Simulation summary

Formula; Case; Method; Remark; Result
SiO2 film on the GaN(1-100) substrate; "Ga atom (bonded to 3 N at 1.85 to 1.88 Å; 2.3 Å from the defect's centre; 1.0 Å into the GaN from the interface) at a Ga dangling bond (backed by three N) with added H (charge +2; 0.3 Å into the amorphous SiO2 from the interface) in a stack"; HSE06 ΔSCF; "atoms' shifts narrowly missed their lab check; one small model of the interface; the passivant doesn't stay bonded at the defect; a bond of the stack has broken; the defect has rebonded away from its first site"; E_B(Ga 2p) − ⟨E_B⟩(Ga 2p inside defect-free GaN) 2.21 eV
aminated monoclinic HfO2(001) (bridging NH2: 3.8 nm⁻², bridging OH: 3.8 nm⁻²); "N atom (in C8H25N4Sn; bonded to 2 C and Sn, and to Hf of the surface) of reacted Sn(NMe2)4 (turned into C8H25N4Sn (with H from the slab, on Hf and N)), coverage 0.95 per nm²"; HSE06 ΔSCF on r2SCAN+rVV10 geometries; "its lab check passed, but had no case like this; the surface is metastable, as it has a lower form; other products may be lower"; N 1s binding energy (referenced to the vacuum level of the adsorbate-free surface, calibrated to one measured line) 402.47 eV
amorphous indium-gallium oxide (1:1 In:Ga); "O atom (bonded to 2 In and 1 Ga; 3.81 Å from the defect) at interstitial H (charge -1; as H on metal; nearest metals Ga at 1.5 Å, Ga at 2.6 Å, Ga at 2.9 Å, In at 2.9 Å and Ga at 3.0 Å)"; r²SCAN; "not checked against measurements; a learned potential made the glass; usually not the lowest form at this charge; includes a lasting rearrangement of the glass; without the cell's charged background, about 0.2 eV higher per unit of positive charge; with the core hole its sign may differ"; "O 1s XPS binding energy shift (initial-state approximation) referenced to the mean of all O sites in the defect-free film -0.72 eV; initial-state O 1s core-level binding energy shift relative to the same atom in the defect-free structure -0.48 eV"
amorphous gallium-zinc oxide (5:1 Ga:Zn); "O atom (bonded to 3 Ga; 3.60 Å from the defect) at an O vacancy holding two H (charge 0; as two H on metals; the missing O was bonded to 3 Ga; nearest metals Ga at 1.7 Å, Ga at 1.9 Å, Ga at 2.0 Å, Ga at 3.2 Å and Zn at 3.2 Å)"; LAK on r2SCAN geometries; "such values missed their lab check; a learned potential made the glass; includes a lasting rearrangement of the glass"; nuclear quadrupole coupling constant C_Q of ¹⁷O 5.11 MHz
post-reactive complex in the gas-phase abstraction reaction of O atoms with AlH(CH3)2 to give AlH(CH2)(CH3) and OH; triplet; PW6B95-D3(BJ)//ωB97X-D3(BJ); not checked against measurements; H_rel (298 K, separated reactants as zero) -228.2 kJ/mol
amorphous Si3N4 with surface NH2 (4.3 nm⁻²) and NH (4.3 nm⁻²); "band of the rock of CH3 bonded to Si (the 3rd highest in wavenumber of 4 such; one mode per cell) at the reacting site after the step N-H* + SiMe3(NMe2) → N-SiMe3* + HNMe2, 1.2 nm² cell"; r2SCAN+rVV10; "one small patch, and a learned potential made the glass; the product may have lower forms"; contribution of the assigned motion to the band 73 %
Si–O bond cleavage in Si(OH)2F-OSi(OH)3 (a cluster model of SiO2) by HF2⁻ in aqueous solution; 2 further explicit waters, etchant at 1 mol/L, associative path; r2SCAN-D4/SMD//B3LYP-D4; "this method missed its lab check; the change with temperature is unreliable"; log10 of the Eyring rate constant per bond (s⁻¹) at 80 °C and 1 M etchant 6.6
O-vacancy defect near the HfO2(100) (orthorhombic)/SiO2 (amorphous) interface; 5.9 Å into the amorphous SiO2 from interface 2, at a site bonded to 2 Si; HSE; "one site in one model; this method missed its lab check"; "CTL (+2/0) relative to the o-HfO2 VBM 1.53 eV; trap depth ε(+2/0) below the o-HfO2 CBM 4.50 eV; ε(+2/0) − E_VBM, a-SiO2 2.04 eV; trap level (+2/0) below E_C of a-SiO2 5.43 eV"